First-principles data

[transition-state theory on r2SCAN+rVV10] surface product of Mo(NMe2)4 + O-H* → O-Mo(NMe2)3* + NHMe2 on a-SiO2 with 4.1 OH sites per square nanometer, H2 adsorbed, surface cell area 1.45 nm², p = 10 Pa (remark: not checked against measurements; one patch of a glass that a learned potential made; the adsorbed molecule has a nearly broken bond; the slab has a lower form): base-10 logarithm of the equilibrium fractional coverage of the intact adsorbate at 250 °C, without reactions = -9.9
[transition-state theory on ωB97M-V//r2SCAN+rVV10] amorphous Ta2O5 with 4.7 OH/nm², 3-hexyne adsorbed, surface cell area 1.27 nm², p = 10 Pa (remark: not checked against measurements; one patch of a glass that a learned potential made; the slab has a lower form): base-10 logarithm of the equilibrium fractional coverage of the intact adsorbate at 250 °C, without reactions = -4.2
[transition-state theory on r2SCAN+rVV10] amorphous Al2O3 with 7.2 OH/nm², tricarbonyl(2,3-dimethylbutadiene)ruthenium adsorbed, surface cell area 1.11 nm², p = 10 Pa (remark: not checked against measurements; one patch of a glass that a learned potential made; the slab has a lower form): base-10 logarithm of the equilibrium fractional coverage of the intact adsorbate at 250 °C, without reactions = -5.7
[transition-state theory on rev-vdW-DF2//r2SCAN+rVV10] clean (110) surface of tungsten, TaCl5 adsorbed on a full inhibitor layer of butanethiol (bound by BuSH → C4H9* + S* + ½ H2; 2.7 per nm²), less one molecule per cell,, surface cell area 1.48 nm², p = 10 Pa (remark: not checked against measurements; with estimated vibrations): base-10 logarithm of the equilibrium fractional coverage of the intact adsorbate at 400 °C, without reactions = 0.0
[transition-state theory on rev-vdW-DF2//r2SCAN+rVV10] clean (111) surface of copper, MoO2Cl2 adsorbed on a full inhibitor layer of butanethiol (bound by BuSH → C4H9S* + ½ H2; 6.1 per nm²), less one molecule per cell,, surface cell area 1.48 nm², p = 10 Pa (remark: not checked against measurements; the inhibitors move aside, over an unknown barrier; with estimated vibrations): base-10 logarithm of the equilibrium fractional coverage of the intact adsorbate at 400 °C, without reactions = -7.6
[transition-state theory on rev-vdW-DF2//r2SCAN+rVV10] bare Ru(0001), isopropoxodimethylaluminium adsorbed on a full inhibitor layer of acetylacetone (enol) (bound by Hacac → C5H7O2* + ½ H2; 2.5 per nm²), less one molecule per cell,, 1.57 nm² cell, gas at 10 Pa (remark: not checked against measurements; with estimated vibrations): base-10 logarithm of the equilibrium fractional coverage of the intact adsorbate at 250 °C, without reactions = -1.9
[transition-state theory on r2SCAN+rVV10] amorphous Si3N4 with 4.3 NH2 and 4.3 NH per 100 Å² of surface, RuO4 adsorbed on a full inhibitor layer of trichloro(propyl)silane (bound by Si(nPr)Cl3 + H* → SiC3H7Cl2* + HCl; 2.6 per nm²), surface cell area 1.16 nm², p = 10 Pa (remark: not checked against measurements; one patch of a glass that a learned potential made; the slab has a lower form; with estimated vibrations): base-10 logarithm of the equilibrium fractional coverage of the intact adsorbate at 250 °C, without reactions = -7.9
[transition-state theory on r2SCAN+rVV10] bare TiN(100) slab, CF3C2H4SH adsorbed, surface cell area 1.16 nm², p = 10 Pa (remark: not checked against measurements): base-10 logarithm of the equilibrium fractional coverage of the intact adsorbate at 250 °C, without reactions = -4.9
[transition-state theory on optB88-vdW//r2SCAN+rVV10] amorphous MoO3 with 4.1 OH/nm² (model of the native oxide on Mo), tricarbonyl(trimethylenemethane)ruthenium adsorbed on a full inhibitor layer of (dimethylamino)trimethylsilane (bound by SiMe3(NMe2) + H* → SiC3H9* + C2H7N; 2.7 per nm²), less one molecule per cell,, surface cell area 1.46 nm², p = 10 Pa (remark: not checked against measurements; a structure isn't fully relaxed; one patch of a glass that a learned potential made; with estimated vibrations): base-10 logarithm of the equilibrium fractional coverage of the intact adsorbate at 250 °C, without reactions = -3.5
[transition-state theory on optB88-vdW//r2SCAN+rVV10] clean (110) surface of molybdenum, MoCl5 adsorbed on a full inhibitor layer of trimethoxy(phenyl)silane (bound by SiPh(OMe)3 → SiC9H13O3* + ½ H2; 1.3 per nm²), surface cell area 1.54 nm², p = 10 Pa (remark: not checked against measurements; with estimated vibrations): base-10 logarithm of the equilibrium fractional coverage of the intact adsorbate at 400 °C, without reactions = 0.0
[transition-state theory on rev-vdW-DF2//r2SCAN+rVV10] disordered RuO2 layer on Ru(0001), with 3.8 OH per nm² (a model of ruthenium's native oxide), MoCl5 adsorbed on a full inhibitor layer of acetic acid (bound by AcOH + OH* → C2H3O2* + H2O; 3.8 per nm²), 1.57 nm² cell, gas at 10 Pa (remark: not checked against measurements; its electronic state is in doubt; one patch of a glass that a learned potential made; with estimated vibrations): base-10 logarithm of the equilibrium fractional coverage of the intact adsorbate at 400 °C, without reactions = -7.1
[transition-state theory on r2SCAN+rVV10] amorphous HfO2 with 6.7 OH/nm², tetrakis(dimethylamido)hafnium adsorbed on a full inhibitor layer of aniline (bound by aniline + OH* → C6H6N* + H2O; 4.2 per nm²), surface cell area 1.19 nm², p = 10 Pa (remark: not checked against measurements; one patch of a glass that a learned potential made; with estimated vibrations): base-10 logarithm of the equilibrium fractional coverage of the intact adsorbate at 250 °C, without reactions = -9.2
[transition-state theory on HSE06-D3(BJ)//r2SCAN+rVV10] amorphous TiO2 with 4.1 OH/nm², HfCl4 adsorbed on a full inhibitor layer of butylphosphonic acid (bound by BuPO3H2 + OH* → PC4H10O3* + H2O; 3.4 per nm²), surface cell area 1.46 nm², p = 10 Pa (remark: not checked against measurements; one patch of a glass that a learned potential made; with estimated vibrations): base-10 logarithm of the equilibrium fractional coverage of the intact adsorbate at 250 °C, without reactions = 0.0
[transition-state theory on HSE06-D3(BJ)//r2SCAN+rVV10] H-terminated Si(110) (one H per top-layer Si atom), butanethiol adsorbed, surface cell area 1.25 nm², p = 10 Pa (remark: not checked against measurements): base-10 logarithm of the equilibrium fractional coverage of the intact adsorbate at 250 °C, without reactions = -8.6
[transition-state theory on rev-vdW-DF2//r2SCAN+rVV10] bare NiAl(110) slab, Mo(CO)6 adsorbed, surface cell area 0.92 nm², p = 10 Pa (remark: not checked against measurements): base-10 logarithm of the equilibrium fractional coverage of the intact adsorbate at 250 °C, without reactions = -10.8